Computed values

* α-cristobalite SiO2(101) terminated by 4.9 non-geminal single silanol groups per nm², reaction O-SbCl2* + H2S → O-SbCl(SH)* + HCl (co-reactant's ligand exchange; following O-H* + SbCl3 → O-SbCl2* + HCl; the grafted Sb is bonded to one O of the surface), cell cross-section 1.63 nm² parallel to the surface: transition-state theory on r²SCAN+rVV10 (remark: this method missed its lab check on barriers; a higher saddle may lie on the way; the products lie above the transition state) log10 of the rate coefficient in s⁻¹ for crossing the barrier out of the adsorbed state at 300 °C 5.5, log10 of the rate coefficient in s⁻¹ for crossing the barrier out of the adsorbed state at 400 °C 6.3
* c-silicon, (V_Si–Li_i) defect complex, lowest-energy configuration for each charge state: DFT (r2SCAN) (remark: the spin is unsure) relaxation volume for q = +1, EF at the VBM 5.8 Å³, relaxation volume of the defect with charge +1, electron chemical potential at the CBM 3.0 Å³, dΔE_f/dε for (001) in-plane biaxial strain (positive in tension), q = +1, εF = 0 at the VBM -45 meV/%, strain sensitivity of the defect formation energy under [110] uniaxial tensile stress, signed minimum over orientations (q = +1, Fermi level at VBM) -57 meV/%, upper limit over orientations of the formation energy vs. tensile strain slope, uniaxial stress along [110], charge +1, Fermi energy at the valence band edge 15 meV/%